Sn2O3 (space group R-3), sheet, 2 layers by rVV10 -> hole mass (harmonic mean over directions) 3.816 m_e
Ga3Hf4V (space group #140), (100)-oriented surface, 10.4 Å thin film by SevenNet-0 (machine-learned potential) -> surface energy 1.80 J/m²
MoNbTe8W2 (space group #156), neutral antisite molybdenum on the tungsten sublattice (site 1 of 2), calculated in a cell of 36 atoms by r2SCAN+rVV10 -> mean outward shift of the defect site's first shell of neighbours -0.001 Å, largest shift of a host atom 0.010 Å
AsFe3 (space group #194), (10-10)-oriented surface, 4.3 Å thin film by HSE03 (remark: doubtful: it includes the strain energy of another functional's geometry) -> surface energy 0.78 J/m²
S4SnTi (space group #14), (001)-oriented surface, 6.1 Å thin film by PBEsol (remark: doubtful: the cells may differ in a second way, such as a distortion that only some of them made, so their differences needn't come from the stated change) -> ionization potential 5.41 eV
AgScSrTe3 (space group #11), (001)-oriented surface, 9.5 Å thin film by HISS+SOC -> electron affinity 3.72 eV
Co2AuSn (space group Pmmm), neutral Sn vacancy, under +1% of biaxial strain in the (100) plane ({110} on the underlying tetragonal axes), 32-atom cell by PBEsol -> density of states within about 0.4 eV of the Fermi level 1.193 states/eV per atom, spin polarisation near the Fermi level -55.38 %, net spin moment of the cell 13.8 μB, largest spin moment on one atom 1.432 μB
magnesium germanide (Mg2Ge) (space group #189), (10-10)-oriented surface, 6.2 Å thin film by PBEsol -> work function 3.97 eV
PtZn2Al (space group P63/mmc) by r²SCAN -> density of states within about 0.4 eV of the Fermi level 0.215 states/eV per atom
As4SSc5 (space group #87), (110)-oriented surface, 12.0 Å thin film by r2SCAN+SOC -> density of states within about 0.2 eV of the Fermi level 0.217 states/eV per atom
GaO2Tl (space group #12), zinc-on-gallium substitution, substitution level 1/6 by MGGAC -> calculated widest gap near the Fermi level 1.279 eV, calculated gap between filled and empty levels 0.000 eV
AuNiY (space group #14), (001)-oriented surface, 10.3 Å thin film by LDA (remark: doubtful: it includes the strain energy of another functional's geometry) -> surface energy 1.94 J/m²
GeO8Si2Zn2 (space group #12) by LDA (remark: doubtful: it includes the strain energy of another functional's geometry) -> formation energy -2.39 eV per atom
Cr2PdTe6, neutral chromium monovacancy in a sheet, calculated in a cell of 36 atoms by r2SCAN+rVV10 (remark: doubtful: the moment doesn't fit the electron count, so bands are partly filled on this k-mesh) -> net spin moment of the cell 18.45 μB, largest spin moment on one atom 3.132 μB
Cd5PbSe6 (space group #146), sulfur-on-selenium substitution (site 2 of 4), substitution level 1/24 by MS-B86bl (remark: doubtful: it includes the strain energy of another functional's geometry) -> substitution energy 0.15 eV
BaPtP2 (space group P2/m), neutral P vacancy, 32-atom cell by HSE06 -> density of states within about 0.4 eV of the Fermi level 0.110 states/eV per atom
B8Nb3Ta3 (space group #2) by MS-B86bl -> density of states within about 0.4 eV of the Fermi level 0.284 states/eV per atom
LaCu2P2 (space group I4/mmm), (100) surface, 7.7 Å film by LDA -> density of states within about 0.2 eV of the Fermi level 0.326 states/eV per atom
Hf2PtSi2 (space group P4/mbm), (100) surface, 6.3 Å film by PET-OMat-S (machine-learned potential) -> surface energy 1.84 J/m²
C2N2Ti3V (space group #123), niobium-on-vanadium substitution, substitution level 1/4 by HSE06 -> substitution energy -0.33 eV
N6Zn (space group #5), germanium-on-nitrogen substitution (site 6 of 8), substitution level 1/48 by PBEsol (remark: doubtful) -> calculated widest gap near the Fermi level 1.290 eV
AgAl2MgSr (space group #44), (010)-oriented surface, 4.5 Å thin film by AM05 (remark: doubtful: it includes the strain energy of another functional's geometry) -> surface energy 0.94 J/m²
Ba2GaPSn (space group #2), neutral gallium monovacancy, calculated in a cell of 30 atoms by r²SCAN -> largest shift of a host atom 1.909 Å
Co3NiTaZr (space group #160) by r²SCAN (remark: doubtful) -> formation energy -0.17 eV per atom
AsP2Ta3 (space group #187) by r²SCAN -> density of states within about 0.4 eV of the Fermi level 0.169 states/eV per atom
Cr3V2W (space group #65) by HSE06 -> density of states within about 0.2 eV of the Fermi level 0.475 states/eV per atom
Ge3Hf3TiZr2 (space group #38) by PBEsol -> volume 18.7 Å³ per atom
AlCo2Cu2 (space group #139), (001)-oriented surface, 7.1 Å thin film by PBEsol -> surface energy 1.90 J/m²
Al2InSb3 (space group #36) by PET-OMAD-S+D3(BJ) (machine-learned potential) -> volume 29.7 Å³ per atom
As3Sb2Sc6Te (space group #12), neutral scandium monovacancy (next to 3 As and 3 Sb), calculated in a cell of 36 atoms by PBEsol -> density of states within about 0.4 eV of the Fermi level 0.300 states/eV per atom
Al5Co6Ti (space group #65), neutral aluminum monovacancy (site 2 of 3), 36-atom host supercell, chemical potentials taken from the elemental phases by MACE-MPA-0 (machine-learned potential) -> formation energy 3.27 eV
AsGa2In2N3 (space group #156), (11-20)-oriented surface, 8.9 Å thin film by HSE06 (remark: doubtful: it includes the strain energy of another functional's geometry) -> surface energy 0.65 J/m²